amorphous In-Ga-Zn oxide (In:Ga:Zn = 2:1:1), O atom (bonded to 3 In and 1 Zn; 2.69 Å from the defect) at an O vacancy holding one H (charge +1; as H on metal; the missing O was bonded to 3 In and 1 Zn; nearest metals In at 1.9 Å, In at 2.5 Å, Zn at 2.6 Å, In at 2.7 Å and In at 3.3 Å) by r2SCAN (remark: such values missed their lab check; a learned potential made the glass; includes a lasting rearrangement of the glass) => ¹⁷O NMR quadrupolar coupling parameter C_Q -2.60 MHz, EFG tensor asymmetry 0.19
polar orthorhombic (Pca21) Hf0.75Zr0.25O2, zero stress, one Hf24Zr8O64 special quasirandom structure (SQS) by PBEsol => mean static k value at fixed strain 23.2, ε11^S (static, a = long axis) 20.6, ε22^S (static) 25.7, static dielectric constant parallel to the polarization axis c at constant strain 23.4
gas-phase reaction Mo(N(CH3)2)4 + cyclo[CH2SiH2CH2SiH2] → Mo(CH2SiH2CH2SiH2N(CH3)2)(N(CH3)2)3, second reactant: a molecular model of a carbosilane ring of two Si; surface modeled: a low-k organosilicate by transition-state theory with Eckart tunneling on ωB97M-V//ωB97X-D3(BJ) (remark: not checked against measurements; another of the model's groups binds in the highest saddle, which may lie too low) => decadic logarithm of the fraction of reactive collisions in the infinite-pressure limit at 100 °C -15.0, decadic logarithm of the fraction of reactive collisions in the infinite-pressure limit at 200 °C -13.3, decadic logarithm of the fraction of reactive collisions in the infinite-pressure limit at 300 °C -12.2, decadic logarithm of the fraction of reactive collisions in the infinite-pressure limit at 400 °C -11.3
wurtzite AlN with Ga on 66.7% of the cation sites, stress-free, one quasi-random Ga32Al16N48 cell by r2SCAN+rVV10 => volume per cation site 21.99 Å3, axial ratio 1.623, average internal parameter u 0.3778
pair of neutral K and Zr atoms in vacuum, lowest-energy electronic state found by scalar-relativistic r2SCAN => energy of the next electron configuration found above the lowest at 2.2 Å separation 0.33 eV, energy of the next electron configuration found above the lowest at 2.4 Å separation 0.23 eV, energy of the next electron configuration found above the lowest at 2.6 Å separation 0.23 eV, energy of the next electron configuration found above the lowest at 2.8 Å separation 0.25 eV
anatase titania in I4_1/amd, Cu_{Ti}, charge -1, spin 1, about D2d symmetry, nucleus: O with 2 Ti at 1.90 to 1.91 Å and 1 Cu at 1.99 Å, 1.99 Å from the atom with the most spin, mean of 2 alike by r2SCAN on HSE06 geometries (remark: in a test radical the isotropic part was over 25% off the all-electron value) => isotropic part of the ¹⁷O hyperfine tensor -28.0 MHz, ¹⁷O anisotropic HFCC A_aniso (A∥ = A_iso + 2A_aniso) -14.4 MHz
an O vacancy with added H near the interface of amorphous SiO2 on amorphous InGaZnO4, 3.3 Å into the amorphous InGaZnO4 from interface 1 by HISS (remark: one site in one model; includes a wider rearrangement of the stack; not checked against measurements) => binding energy Eb referenced to an isolated H atom, positive for a bound state, with the defect charge unchanged at +1 3.09 eV, binding energy of H relative to a free H atom (positive if bound), Fermi level at the CBM of amorphous InGaZnO4 2.70 eV
a C dangling bond (backed by three Si) near the interface of SiO2 on the polar faces of 4H-SiC (model 3), 0.9 Å into the 4H-SiC from interface 2, the C face, (000-1), of 4H-SiC against SiO2 by HISS (remark: one site in one model; one charge is only metastable; the same calculation in HSE06 failed its lab check) => +1/0 CTL referenced to the 4H-SiC VBM -0.03 eV
the aqueous equilibrium C6H19N4⁺ ⇌ C6H18N4 + H⁺, ligand, in any protonation state: triethylenetetramine by ωB97M-V/SMD//B3LYP-D4 with 12 explicit outer waters plus a DLPNO-CCSD(T) correction found without them (remark: the method's mean absolute error on like measurements is 1.0 log units) => acid ionization constant (pK_a) at 25 °C 10.8
reaction SiCl2OCH(CH2N(CH3)2)(CH3)* → SiClOCH(CH2N(CH3)2)(CH3)* + Cl* on Ni/Si-terminated NiSi(010) (axes b < a < c) by harmonic transition-state theory on optB88-vdW//rev-vdW-DF2 (remark: the same calculation in rev-vdW-DF2 missed its lab check on barriers; the surface itself rearranges) => lg(k_fwd/s⁻¹) at 200 °C 6.7, lg(k_fwd/s⁻¹) at 300 °C 7.8, lg(k_fwd/s⁻¹) at 400 °C 8.6, log10 of the reverse rate coefficient in s⁻¹ per surface site at 300 °C, for unit coverages of the reacting species 5.4
gaseous WHF3, name: trifluorohydridotungsten by PBE0-D3(BJ)//ωB97X-D3(BJ) (remark: not checked against measurements) => vertical IP 9.08 eV, ionization energy (adiabatic) 8.61 eV, vertical electron affinity (VEA) 0.31 eV
aqueous oxidation of the Si-Si bond of SiH2(OH)-Si(SiH3)(GeH3)2 (a cluster model of SiGe) by HO2⁻, multistep oxidation in 1 M etchant with 3 extra explicit solvent waters by LC-ωPBE-D3(BJ)/SMD//B3LYP-D4 (remark: this method missed its lab check) => Gibbs free energy of activation ΔG‡ at 25 °C for the greatest climb from the reactants or any previously reached minimum 54.7 kJ/mol, base-10 logarithm of the per-bond Eyring rate in s⁻¹ at 25 °C and an etchant concentration of 1 mol L⁻¹ 3.2